Calculated properties

* one oxygen atom introduced into the amorphous W64B20N16 structure, single supercell, lowest-energy position, d(W) = 2.01, 2.04, 2.08, 2.11 Å: DFT (r2SCAN) (remark: a learned potential made the glass) Bader charge on O -1.25 e, est. partial vol. of O 8.2 Å^3, max. displacement u_max of the host atoms (reached by W) 0.80 Å
* Si-O hydrolysis step in acidic wet etching of SiO2 (modeled by the Si(OH)F2-OSiH3 cluster) with aqueous H3O⁺, associative pathway, 2 additional explicit waters, etchant concentration 1 mol/L: ωB97M-V/C-PCM//B3LYP-D4 (remark: this method missed its lab check; probably too high, as the hydronium must stay beside the bond) ΔG‡(25 °C, largest rise from reactants or any earlier minimum) 85.3 kJ/mol, log10 of the per-bond transition state theory rate in s⁻¹ at 25 °C in 1 M etchant -2.2
* wurtzite Al0.67Sc0.33N(0001) thin-film capacitor with its top and bottom Pt(111) electrodes shorted together, 8 cation planes thick, ordered alloy with zigzag chains of the rarer cation, fcc Pt strained to fit the film, abrupt single-domain model, with Al in place of the metal of the electrode's first plane at its top interface, at the bottom electrode: LDA on r2SCAN+rVV10 geometries (remark: the same calculation in r2SCAN+rVV10 missed its lab check; an electrode reconstructed; includes any change in the interface's bonding) ferroelectric modulation of the electron barrier height (polarisation away from minus towards the electrode) -0.38 eV
* aqueous Si-O bond cleavage by the HF + H3O⁺ pair in the silylated oxide or low-k film cluster model Si(CH2CH2CF3)(CH3)2-OSiH3, 3 extra explicit H2O, [preassociated etchant] = 1 M, direct route, no adduct: ωB97M-V/C-PCM//B3LYP-D4 (remark: this method missed its lab check) ΔG‡(25 °C, largest rise from reactants or any earlier minimum) 85.7 kJ/mol, lg(k/s⁻¹) per bond from Eyring theory at 25 °C and c(preassociated etchant) = 1 mol/L -2.2
* zinc-blende GaP (F-43m), Cd on Ga's site next to interstitial H, in its lowest form at each charge: hybrid DFT (HSE06) (remark: the pair may not be bound; not checked against measurements) Fermi level above EV at which the stable charge state changes between 0 and -2, for a hydrostatic volume change of -1.5% 1.943 eV, Fermi level above EV at which the stable charge state changes between 0 and -2, for a hydrostatic volume change of +1.5% 1.986 eV, charge transition level ε(0/-2) relative to the VBM at +2% biaxial strain in the (001) plane, most favorable defect orientation 1.867 eV, thermodynamic transition level (0/-2) relative to the valence band maximum, uniaxial stress along [110] giving -1% strain, energetically preferred orientation 1.894 eV, thermodynamic transition level (0/-2) relative to the valence band maximum, uniaxial stress along [110] giving +1% strain, energetically preferred orientation 1.940 eV
* amorphous In-Zn oxide (In:Zn = 1:5), Zn atom (bonded to 4 O; 3.19 Å from the defect) at interstitial H (charge -1; as H on metal; nearest metals Zn at 1.7 Å, Zn at 1.7 Å, Zn at 1.9 Å, Zn at 3.1 Å and Zn at 3.2 Å): HSE06 on r2SCAN geometries (remark: such values missed their lab check; a learned potential made the glass; usually not the lowest form at this charge) ⁶⁷Zn quadrupole coupling constant (C_Q) 9.0 MHz
* free-standing 2H-MoSe2 ML with Hf at one Mo site and an H atom adsorbed beside it: hybrid DFT (HSE06) (remark: the same atoms are lower as another defect; not checked against measurements) formation energy when neutral (from hcp Hf, H2 gas and bcc Mo) -0.04 eV
* Si2N2O, primary Si recoil, sinoite structure, c < b < a, PKA with 3 N and 1 O nearest neighbours, 200 atoms at 0 K, launch direction [-0.32 1 -0.84] lying 36° from the nearest bond, closest pass 1.0 Å to the O atom 3.6 Å ahead, a single trajectory at a recoil energy of 61.6 eV: DFT (r2SCAN) (remark: not checked against measurements) excess energy of the relaxed damaged cell over the undamaged cell 6.62 eV
* diamond (C), substitutional W dopant (W_C), total spin moment of 0 μB in the -2 charge state and 1 μB in the -3 charge state: HISS (remark: an unsure charge correction; such values missed their lab check) vertical photoionization energy for electron emission from charge state -3 0.71 eV, vertical emission energy for radiative capture of a hole by the defect in charge state -3 5.31 eV
* Co (P63/mmc), F_i diffusion, ferromagnetic phase, in F2 at P = 1 bar, infinite-dilution behavior and no compound precipitation assumed: RPBE + harmonic transition-state theory (remark: not checked against measurements) log10 P (permeability in atoms/m/s, T = 100 °C) -10.2, log10 P (permeability in atoms/m/s, T = 400 °C) 2.5, log10 P (permeability in atoms/m/s, T = 800 °C) 8.4
* the reaction AlBrCl2* → AlCl2* + Br* on Al-terminated D023-ZrAl3(110): rev-vdW-DF2 (remark: this method puts whole depositions too far uphill) reaction energy E_rxn, non-interacting separate adsorbates -0.07 eV
* monoclinic HfO2 (P21/c), Lu at the Hf position paired with W at the Hf position (Lu_Hf–W_Hf), charge 0, spin 1/2, about C1 symmetry, nucleus: O with 1 W at 2.12 Å and 3 Hf at 2.17 to 2.27 Å, 2.12 Å from the atom with the most spin: hybrid DFT (HSE06) principal component of A(¹⁷O) with the smallest absolute value 3.84 MHz, intermediate-magnitude principal value of the ¹⁷O hyperfine tensor 5.38 MHz, ¹⁷O A-tensor eigenvalue of largest magnitude -10.2 MHz, core spin-polarisation contribution to A_iso(¹⁷O) 2.27 MHz